Computed values

## In3GaSb2As2 (Cm)
SCAN+rVV10 results
volume: 29.6 Å³ per atom

## Hf2SnSSe5 (Cm), +1% uniaxial strain along [010]
r2SCAN+D3(BJ) results
lowest optical phonon at the zone centre (negative if imaginary): 46.41 cm⁻¹